Crystal; Space group; System; Theory; Remark; Result
otherwise bare Si(001)-2×1 surface with a full top layer of Ge atoms; -; "reaction P (second layer) + Ge (top layer) → P (top layer) + Ge (second layer) (direct exchange between the top two layers; the two bonded atoms swap places directly, with no adatom or vacancy to help), surface cell area 2.36 nm²"; r2SCAN+rVV10; -; "zero-point correction to the activation barrier -0.04 eV; change in zero-point energy on reaction 0.01 eV"
gaseous SnH2(OMe2); -; name: (dimethyl ether)dihydridotin; ωB97M-V without VV10//ωB97X-D3(BJ); not checked against measurements; electronic contribution to the mean static polarizability 12.3 Å3
the aqueous conversion of [Ce(NH3)(H2O)8]³⁺ (tricapped trigonal prismatic, doublet) to [Ce(NH3)(H2O)7]³⁺ (square antiprismatic, doublet); -; balanced by liquid water; ωB97M-V/SMD//B3LYP-D4 with no outer waters; not checked against measurements; standard Gibbs energy difference (products − reactants) at 25 °C -3.3 kJ mol⁻¹
gaseous AlHI2⁻; -; doublet, anion of: hydridodiiodoaluminium; ωB97X-D3(BJ); -; "Al partial atomic charge (Hirshfeld) -0.02 e; H partial atomic charge (Hirshfeld) -0.21 e; Hirshfeld atomic charge of each I -0.38 e; Al Hirshfeld spin population 0.73; H Hirshfeld spin population 0.07; spin population (Hirshfeld) of each iodine atom 0.10"
low-density a-InGaZnO₄ (ρ = 4.75 g/cm³); -; O atom (bonded to 1 In and 2 Zn at 1.92 to 2.12 Å), non-defective cell, melt-quench realization 6; LAK on r2SCAN geometries; "such values missed their lab check; a learned potential made the glass"; NQCC C_Q for ¹⁷O 4.32 MHz
Pd2 Si1; #189; Fᵢ migration, parallel to [001] (fastest direction), F₂ pressure of 1 bar, dilute-solution approximation, ignoring compound precipitation; PBEsol + harmonic transition-state theory on rescaled r2SCAN geometries and vibrations; "not checked against measurements; beyond the dilute limit, so only a formal value"; "log10 permeability in atoms/(m·s) at 100 °C 9.6; log10 permeability in atoms/(m·s) at 400 °C 13.5; log10 permeability in atoms/(m·s) at 800 °C 15.3"
4H-SiC; -; Sb_Si defect, 4H polytype, Si(h) site, q = +1, no phonon-carrier scattering, defect concentration 1×10²⁰ cm⁻³, directionally averaged; HSE06 (partly with r2SCAN force constants) + T-matrix and Boltzmann transport; "the same calculation in r2SCAN missed its lab check on dopants that give free carriers; from a small supercell, whose images affect the defect strongly"; κ_lat at 300 K with the defects modeled as pure mass disorder 175 W/(m K)
gaseous BH2(NEt2); -; name: (diethylamino)borane; ωB97M-V//ωB97X-D3(BJ); -; cation relaxation energy (E_relaxed − E_neutral geometry) -0.39 eV
initially bare TiN(100), after replacing 11.2 N per nm² by 2 O each; -; removal of one surface atom as TiO2(g), 0.71 nm² cell; RPBE//r2SCAN+rVV10; "not checked against measurements; a rebuilt layer, which a real surface needn't reach; an upper bound"; removal energy at the easiest site found, with any ligands taken from the surface 6.10 eV
rutile polymorph of TiO₂; -; biaxially strained (001) film, ε = -3%, space group P42/mnm; DFT-PBEsol; not checked against measurements; "softest optical mode frequency at Γ (24 atoms per cell, LO-TO splitting not included) 48 cm⁻¹; Gamma-point frequency of the top optical branch (24-atom cell, nonanalytic term omitted) 850 cm⁻¹"
NH₃* → NH₂* + H* on Mo(110) precovered with 7.1 CO/nm²; -; 1.12 nm² surface supercell; harmonic transition-state theory on RPBE//rev-vdW-DF2; "the layer rearranges into a higher form than its reference, and a lower one may exist; any barrier to entering the layer is left out"; base-10 logarithm of the reaction probability per incident gas molecule at 300 °C, if not blocked by the layer -7.0
Pbcn-Hf₀.₅Zr₀.₅O₂ containing 6.25 at.% Ta (cation basis) and 3.12 at.% N (anion basis); -; cell and ions relaxed to zero stress, single Hf₁₅Zr₁₅Ta₂O₆₂N₂ SQS cell; DFT-PBEsol; not checked against measurements; "smallest pseudocubic lattice constant 4.937 angstrom; middle pseudocubic lattice parameter 5.188 angstrom; long-axis lattice parameter of the pseudocubic cell 5.693 angstrom"